First-principles data

According to r²SCAN+rVV10, a free-standing (101) film of 8 cation layers cut from polar orthorhombic (Pca21) HfO2 (polar axis c, with 1 NH3 taken up on each face per 36 Å² cell) (remark: not checked against measurements; it may have no barrier to the lower form; only metastable) has a ⟨d_bond⟩ in cation layer 7 from the P+ face of 2.108 Å and a ⟨d_bond⟩ in cation layer 8 from the P+ face of 2.085 Å. At the r²SCAN+rVV10 level, a free-standing (011) film of 12 cation layers cut from polar orthorhombic (Pca21) Hf0.5Zr0.5O2 (polar axis c, Hf and Zr in alternate planes, with 3 H2O taken up on each face and 1 × (H⁺ taken off on the positive face and H⁺ added on the negative face) per 37 Å² cell) (remark: not checked against measurements) shows a ⟨d_bond⟩ in cation layer 7 from the P+ face of 2.140 Å, a ⟨d_bond⟩ in cation layer 8 from the P+ face of 2.139 Å, a ⟨d_bond⟩ in cation layer 9 from the P+ face of 2.139 Å, a ⟨d_bond⟩ in cation layer 10 from the P+ face of 2.140 Å, a ⟨d_bond⟩ in cation layer 11 from the P+ face of 2.139 Å and a ⟨d_bond⟩ in cation layer 12 from the P+ face of 2.117 Å. According to r²SCAN+rVV10, a free-standing (101) slab of polar orthorhombic (Pca21) ZrO2 with 8 cation layers (polar axis c, with 1 × (O²⁻ added on the positive face and O²⁻ taken off on the negative face) per 37 Å² cell) (remark: not checked against measurements) has a ⟨d_bond⟩ in cation layer 7 from the P+ face of 2.129 Å and a ⟨d_bond⟩ in cation layer 8 from the P+ face of 2.041 Å.